Calculations on SiHCl3 adsorbed on amorphous SiO2 with 4.1×10¹⁴ OH/cm² (surface cell area 1.45 nm², p = 10 Pa) with transition-state theory on optB88-vdW//r²SCAN+rVV10 (remark: not checked against measurements; one patch of a glass that a learned potential made; the slab has a lower form) yield a log10 of the equilibrium fractional coverage by the intact molecule, ignoring reactions (250 °C) of -4.9.